{"formula": "LaAc3", "case": "thin (111)-oriented layer, around 9 Å in thickness", "xc": "GGA-PBEsol", "lattice constant a [Å]": 7.686, "average distance from each atom to its closest neighbor [Å]": 3.731, "thickness d from the bottommost to the topmost atom [Å]": 6.143}
{"formula": "PbSc2SnO6", "sg": "R3", "xc": "mBJ", "orientationally averaged effective hole mass (harmonic average) [mₑ]": 3.275}
{"formula": "GeSi7C8", "sg": "R3m", "case": "N substituting for C (site 2 of 8), 4.17% N", "xc": "GGA-PBEsol", "remark": "doubtful", "net μ_spin per cell [Bohr magnetons]": 0.104, "maximum local spin moment [Bohr magnetons]": 0.005}
{"formula": "Ni3In2Bi2", "sg": "C2/m", "xc": "PET-OMat-S (machine-learned potential)", "V/N [A^3/atom]": 19.6}
{"formula": "Cu2BiSbS4", "sg": "Pmn21", "xc": "PET-OMAD-S (machine-learned potential)", "V/N [A^3/atom]": 20.6}
{"formula": "ordered AgIn0.5Ga0.5Se2", "sg": "I-4", "xc": "r²SCAN", "formation energy per atom [eV per atom]": -0.54}
{"formula": "Sc9Al9SN17", "sg": "P31m", "xc": "GGA-PBEsol", "maximum local spin moment [Bohr magnetons]": 0.325}
{"formula": "MoGeSi", "sg": "I4mm", "xc": "GGA-PBEsol", "remark": "without LO-TO splitting", "highest-frequency Γ mode without LO–TO splitting [cm⁻¹]": 365}
{"formula": "Nowotny–Juza LiZnP", "case": "(110) surface plane, film 10.2 angstroms in thickness", "xc": "PBE+D3(BJ)", "calculated minimum direct band gap [eV]": 1.317}
{"formula": "ordered In0.5Ga0.5S", "sg": "R3m", "case": "ultrathin sheet, 3-layer slab", "xc": "SCAN", "remark": "doubtful", "valence band maximum below the vacuum level [eV]": 6.63}
{"formula": "Li2Sr2CTe", "sg": "Pmn21", "case": "(100) surface plane, film 4.1 angstroms in thickness", "xc": "GGA-PBEsol", "average distance from each atom to its closest neighbor [Å]": 2.408, "distance between the top and bottom atomic planes of the slab [Å]": 3.147, "min. internuclear distance [Å]": 2.121}
{"formula": "TiNbRu4Al2", "sg": "R-3m", "case": "Zn at the Al position (Zn_Al), 1 of 8 replaced", "xc": "r²SCAN", "remark": "doubtful", "density of electronic states g(E) within roughly 0.4 eV on either side of the Fermi level [states/eV per atom]": 0.522}
{"formula": "ordered TiSi0.5Ge1.5", "sg": "C2", "case": "(100) surface plane, film 4.3 angstroms in thickness", "xc": "PET-OMAD-S (machine-learned potential)", "surface formation energy [J/m²]": 1.35}
{"formula": "CsSbS2", "sg": "P21/c", "case": "Cl at the S position (Cl_S) (6-fold site), doped with 12.5% chlorine", "xc": "GGA-PBE", "calculated widest DOS gap near the Fermi level EF [eV]": 0.734, "calculated ε(lowest unoccupied) − ε(highest occupied) [eV]": 0.510}
{"formula": "InAlAs2", "sg": "P1", "case": "neutral In vacancy (site 2 of 3), 24-atom cell, from the pure elements", "xc": "SevenNet-l3i5 (machine-learned potential)", "E_f [eV]": 1.89}
{"formula": "B1 InP", "case": "(001) surface plane, film 16.4 angstroms in thickness", "measured": "InP (F-43m): surface energy = 0.86 J/m² ((110) face, fracture surface energy)", "xc": "GGA-PBEsol", "surface formation energy [J/m²]": 0.49}
{"formula": "Hf3Nb5N8", "sg": "Pmm2", "xc": "r²SCAN", "density of electronic states g(E) within roughly 0.4 eV on either side of the Fermi level [states/eV per atom]": 0.291}
{"formula": "Pb2ZrSnO6", "sg": "P4mm", "xc": "GGA-PBE", "orientationally averaged effective hole mass (harmonic average) [mₑ]": 1.216}
{"formula": "ordered Cd0.5Zn0.5S0.5Se0.5", "sg": "R3m", "case": "(11-20) surface plane, film 4.1 angstroms in thickness", "xc": "GGA-PBE", "average distance from each atom to its closest neighbor [Å]": 2.372, "distance between the top and bottom atomic planes of the slab [Å]": 2.812, "min. internuclear distance [Å]": 2.269}
{"formula": "Si7Ge", "sg": "P-43m", "case": "neutral Ge vacancy, 32-atom cell, Ge-rich", "xc": "GGA-PBEsol", "E_f [eV]": 3.63}
{"formula": "ordered In0.5Ga0.5Se", "sg": "P-3m1", "case": "ultrathin sheet, 1L", "xc": "HSE", "remark": "doubtful", "electron affinity (EA) [eV]": 4.05}
{"formula": "ordered PbZr0.5Ti0.5O3", "sg": "Pmm2", "case": "neutral Zr-on-Pb antisite (Zr_Pb), 30-atom simulation cell", "xc": "GGA-PBE", "avg. 1NN radial relaxation around the defect (+ outward, − inward) [Å]": -0.080, "largest displacement of a host atom [Å]": 1.056}
{"formula": "BaZrO2", "sg": "R3m", "case": "(11-20) surface plane, film 7.5 angstroms in thickness", "xc": "GGA-PBE", "work function [eV]": 2.26}
{"formula": "MnCo2Pd", "sg": "P4mm", "case": "(110) surface plane, film 5.8 angstroms in thickness", "xc": "MACE-MPA-0 (machine-learned potential)", "surface formation energy [J/m²]": 1.83}